Simulation summary

According to HSE, MgRh2S4 (Fd-3m) has a calculated band gap of 2.1 eV.

At the r2SCAN+U+rVV10 level, VO[BO$_2$F(OH)] (#2) shows a volume of 12 Å³ per atom.

At the r²SCAN level, La$_6$Ac$_2$O$_{10}$NF (#6) shows a bulk modulus of 103 GPa.

At the r2SCAN+U+rVV10 level, Pb$_2$NiF$_6$ (#139) shows a shear modulus of 28 GPa and a Young's modulus of 76 GPa.

At the RPBE level, Sr15LaAcHf15O48 (P1) (compare: mixture) shows a band gap in RPBE of 4.04 eV.

According to r2SCAN+rVV10, NaLi$_2$Sb (#225) has a volume of 19 Å³ per atom.

At the r²SCAN level, a (11$\bar{2}$0)-oriented NdMo$_6$O$_2$S$_6$ surface (#148) shows an adsorption energy of whole H2 in r2SCAN of -0.33 eV.

At the r2SCAN+rVV10 level, KNaIr$_4$Zn$_2$Ge$_4$ (#51) shows an energy of formation of -0.3 eV per atom.

At the HSE level, CsGaSe$_2$ (#15) shows a volume of 36 Å³ per atom.

At the r2SCAN+rVV10 level, ordered Mg$_{0.75}$Zn$_{0.25}$O (#221) shows a volume of 9 Å³ per atom.

According to r²SCAN, ScRhGe (P-62m) has an energy of formation of -1.0 eV per atom.

According to r²SCAN, Ag$_3$TaTe$_4$ (#121) has an electronic permittivity by r2SCAN of 10.71.

According to r²SCAN, the (10-12) surface of Ni2PtAl2Si (P-3m1) (remark: on (10−12), nearest to Ni) has a barrier to splitting gaseous H2 in r2SCAN of 0.29 eV, a transition-state energy for splitting H2 in r2SCAN of 0.29 eV and an energy of H2's fragments side by side in r2SCAN of -0.12 eV.

At the r2SCAN+rVV10 level, Ba$_3$SrTe$_2$Se$_2$ (#6) shows an energy of formation of -2.2 eV per atom.

At the r2SCAN+rVV10 level, RaAc$_{11}$Sb$_4$Te$_8$ (#47) shows a shear modulus of 26 GPa and a Young's modulus of 68 GPa.

According to r2SCAN+rVV10, RuOsTe$_4$ (#10) has a shear modulus of 82 GPa and a Young's modulus of 202 GPa.